{"compound": "near-interface Ge vacancy in a pseudomorphic Si0.75Ge0.25/Si(001) heterostructure", "system": "2.1-Å depth into Si0.75Ge0.25 relative to interface 1, bonded to 4 Si atoms", "method": "HSE06 hybrid DFT", "remark": "one site in one model; a nearby site is lower; a lower state of another sort isn't counted; this method missed its lab check", "Franck–Condon (vertical) charge transition level, 0 → -1, above the Si0.75Ge0.25 valence band edge [eV]": 0.70, "relaxation energy after the vertical transition from charge 0 to -1 [eV]": 0.20, "Franck–Condon (vertical) charge transition level, -1 → 0, above the Si0.75Ge0.25 valence band edge [eV]": 0.19, "relaxation energy after the vertical transition from charge -1 to 0 [eV]": 0.31, "total mass-weighted displacement, 0/-1 [amu^½ Å]": 7.0}
{"compound": "SiO2/Si0.75Ge0.25(110) strained to Si", "system": "Si dangling bond (backed by three Si, a centre of the Pb family) near the interface, within Si0.75Ge0.25, 1.0 Å from interface no. 1", "method": "HSE06 hybrid DFT", "remark": "one site in one model; one charge is only metastable; this method failed its lab check on Si and SiC", "Franck–Condon (vertical) charge transition level, +1 → 0, above the Si0.75Ge0.25 valence band edge [eV]": 0.10, "relaxation energy after the vertical transition from charge +1 to 0 [eV]": 0.25, "total mass-weighted displacement, +1/0 [amu^½ Å]": 2.3}